DFT results

Within r²SCAN on HSE06 geometries, interstitial tantalum in gallium(III) arsenide (charge +2, spin 3/2, about Td symmetry, nucleus: As with 4 Ga at 2.37 to 2.47 Å, 5.05 Å from the atom with the most spin, mean of 4 alike) is found to have a quadrupole coupling constant e²qQ/h of ⁷⁵As of 58.0 MHz and a N↑ − N↓ in the atom's Voronoi cell of 0.003 electrons.